Task: estimate the r²SCAN+rVV10 result for Cs5NaCl6 in C2/m.
Answer: valence-band separation E_v1 − E_v2 0.00 eV

Q: What does HSE give for Pt2SbTe2 in P63/mmc?
A: The computed energy gap is 0.00 eV.

Q: What does r²SCAN+rVV10 give for C10H12Br4CoN2 in P-1?
A: The electron band mass is 20.00 m₀.

Q: What does r²SCAN+rVV10 give for AlSn4Se6 in P1?
A: The electron band mass is 0.55 m₀.

Q: What does r²SCAN+U+rVV10 give for PaVI6 in P-31m?
A: The spin splitting between the valence band edges is 1.30 eV and the onset of opposite-spin states above the bottom of the conduction band is 0.25 eV.

Task: estimate the r²SCAN result for Y2Ir2Zn in Immm.
Answer: bulk modulus B 129 GPa

Task: estimate the r²SCAN result for MgHfAuIn in P4mm.
Answer: density of states at the Fermi level with spin-orbit coupling 0.47 per eV per atom

Task: estimate the r²SCAN result for Tl2Nb3TeS6 in P-62m.
Answer: density of states at the Fermi level with spin-orbit coupling 0.43 per eV per atom